[r2SCAN+D3(BJ)] In2Sb2Se3Te3 in P2/m, No. 10: volume = 29 Å3/atom
[SCAN+rVV10] Ni3Co5 in Cmmm, No. 65, +2.25% [100] uniaxial strain, lateral dimensions fixed: net magnetization = 1.4 μ_B/atom
[DFT-PBEsol] PbSnCa2AsP in P4mm, No. 99, +3% equibiaxial strain in (001): volume = 28 Å3/atom
[RPA@r2SCAN] Sn3MgN4 in I4/mmm, No. 139: ΔH_f = 0.2 eV/atom
[HSE06+D3] S in C2/c, at 6 GPa: lattice constant a = 12.14 angstrom, lattice parameter b = 9.383 angstrom, unit-cell parameter c = 7.437 angstrom, mass density = 2.641 g/cm^3, ⟨d_NN⟩ = 2.008 angstrom, shortest S nearest-neighbour distance = 1.989 angstrom [experiment: S (S7) at ambient pressure: density 2.09 g/cm³]
[mBJ] Mg2Cd4SeTe5 in Cm, No. 8: conduction-band effective mass = 0.18 m0
[CHGNet 0.3.0 (machine-learned potential)] In3AlRh2Cu2Fe4Hf4 in Fmm2, No. 42, -1% equibiaxial strain in (001): volume = 16 Å3/atom
[DFT-HSE06] Ca4SbSe2Cl in I4/mmm, on the lattice of Ca4AsSe2Cl: ⟨d_NN⟩ = 2.949 angstrom, mean bond length between the Sb site and its 6 nearest neighbours = 2.968 angstrom
[DFT-r2SCAN] Sn3RuY3Ge2 in P-62m, No. 189, -1.5% strain applied along the [1-100] axis: density of states within about 0.2 eV of the Fermi energy = 0.478 states/eV per atom, longitudinal stress in uniaxial tension (+) or compression (−) = 2.208 GPa
[DFT-r2SCAN] HfLa2MgO6 in R3, No. 146: ΔH_f = -3.7 eV/atom
[DFT-PBEsol] ZrLuSi2 in Amm2, No. 38, lattice fixed to that of YLuSi2: density of states within about 0.2 eV of the Fermi energy = 0.478 states/eV per atom, average Fermi velocity = 3.697 10⁵ m/s, Voigt–Reuss–Hill shear modulus = 59.07 GPa, E_VRH = 141.6 GPa, Poisson's ratio (Voigt–Reuss–Hill average) = 0.198, longitudinal wave velocity of the polycrystalline aggregate = 4.870 km s⁻¹
[DFT-HSE06] CoPt2Cu3 in Pmmm: ΔH_f = -0.3 eV/atom
[DFT-r2SCAN] MgZn7Se7Te in P3m1, No. 156: ΔH_f = -0.9 eV/atom
[SOGGA11] carbon diselenide in Pa-3, No. 205 (remark: doubtful: it includes the strain energy of another functional's geometry): ΔH_f = 1.7 eV/atom
[r2SCAN+rVV10] TiSn3Se8 in P-3m1 (remark: doubtful: the gap is so narrow that the bands may be inverted): conduction-band effective mass = 0.73 m0
[rSCAN] Cs2N3Cl in P4/mbm, No. 127 (remark: doubtful): harmonic average of the effective mass of holes over crystal directions = 2.775 m0
[MACE-MPA-0 (machine-learned potential)] FePrSiGe in Amm2, No. 38: volume = 18 Å3/atom
[rVV10] C28H16N2 in C2/c (remark: without LO-TO splitting): ω_max(Γ) = 3129 cm^-1
[rVV10] antimony(V) chloride in P21/c, No. 14: conduction-band effective mass = 0.72 m0
[PBEsol+DMFT] CoMnSi in Cm, No. 8 (remark: not the ground state): maximum long-time d-shell magnetic moment in the paramagnetic phase = 2.846 Bohr magnetons, largest unscreened (instantaneous) d-shell local moment = 3.149 Bohr magnetons
[SOGGA11-X] Ge2ZrTiO6 in Pm, No. 6, lattice fixed to that of Ge2HfZrO6: calculated E_g (direct) = 5.706 eV
[DFT (LDA)] Au6TiY2 in P6/mmm, No. 191 (remark: doubtful: it includes the strain energy of another functional's geometry): ΔH_f = -0.6 eV/atom
[DFT-r2SCAN] Sn3Pd in Pmmn, No. 59, -1% equibiaxial strain in (001): E_strain = 1.469 meV atom⁻¹, mean in-plane normal stress in the tension-positive convention = -0.860 GPa
[DFT-PBEsol] BiNa2LaS4 in P2/m, No. 10: calculated band gap E_g = 1.8 eV